Computed values

Calculations on Fe2PtMnNi4 (P4/mmm) with HISS yield a DOS within ~0.2 eV of EF of 0.317 states/eV per atom, a spin polarisation in the vicinity of the Fermi level of -50.42 % and a highest spin moment of any atom of 3.900 μB.
Calculations on Cu6S5Se (R3m) with r2SCAN yield an atomic volume of 17.7 Å³/atom.
Calculations on gamma-TeO2 (uniaxial [001] strain of +2%, laterally clamped) with r2SCAN yield a calculated band gap Eg of 3.47 eV. Experimentally, unstrained TeO2 (α, P41212) has an optical gap of 3.75 eV.
Calculations on LaCdGa (P63/mmc, #194) with r2SCAN+D3(BJ) yield a DOS within ~0.2 eV of EF of 0.553 states/eV per atom.
With HSE06+D3(BJ), we obtain for Hf4ZrS9Te (P3m1, #156) (biaxially strained by -1% in the (0001) plane) a calculated band gap Eg of 0.00 eV.
Calculations on CdPbMg2O4 (Pmm2, #25) with HSE06 yield a calculated band gap Eg of 2.15 eV.
Calculations on CrFe2Ru (I4/mmm, #139) with PBEsol (remark: doubtful) yield a net magnetic moment μ of 0.31 Bohr magnetons per atom.
Calculations on SrCuSe2 (Cmcm, #63) with HSE06 yield a calculated band gap Eg of 0.00 eV.